Computed values

When Ba5 Ge2 S19 Zr5 (P2_1) is calculated with r²SCAN, the energy of formation is -1.78 eV per atom.
When RbCd4As3 (P4/mmm) is calculated with r²SCAN+rVV10, the energy of formation is -0.33 eV per atom.
When B1 Mo1 Re1 (Fmmm) is calculated with r²SCAN, the energy of formation is -0.31 eV per atom.
We ran r²SCAN on Cd2 H1 Pd3 Ti1 (P4/mmm) and found that its energy of formation is -0.46 eV per atom.
When Ge1 Ir3 P2 Sc3 (P-62m) is calculated with r²SCAN, the energy of formation is -1.26 eV per atom.
When Ca1 Cu4 Ga1 (P-6m2) is calculated with GGA-PBE, the energy of formation is -0.21 eV per atom.
We ran r²SCAN+rVV10 on Cl1 Mn1 Na2 Sb1 (P4/nmm) and found that its energy of formation is -1.12 eV per atom.
We ran r²SCAN on H1 Se1 Y1 (P6_3/mmc) and found that its energy of formation is -1.63 eV per atom.
When Na9Sn4 (P63/mmc) is calculated with r²SCAN, the energy of formation is -0.25 eV per atom.
When Ba1 Hg2 Tl2 (I4/mmm) is calculated with r²SCAN, the energy of formation is -0.38 eV per atom.
When Ca1 N4 Ti3 (R-3m) is calculated with r²SCAN, the energy of formation is -1.78 eV per atom.
When LiScS2 (P-3m1) is calculated with r²SCAN+rVV10, the energy of formation is -2.01 eV per atom.